Calculations on disodium ditungstate [No. 36] with HSE yield a calculated band-gap energy of 3.68 eV.
Calculations on Al15 C8 Re1 [No. 156] with r²SCAN yield a density of 3.64 g/cm³, an energy relative to competing phases of 313 meV per atom, a cohesive energy E_c of 5.02 eV per atom and a density of states at the Fermi level of 0.17 per eV per atom.
With r²SCAN, we obtain for La2 Ni1 P1 [No. 63] an average volume per atom of 26.4 Å³ per atom.
Calculations on O32 Rh1 Sr16 V7 [No. 123] with r²SCAN+U yield a largest atom-resolved magnetic moment of 0.77 μB, a μ_0M of 0.00 T and an energy gain of the FM state over the most stable alternative spin configuration of -35 meV per magnetic atom.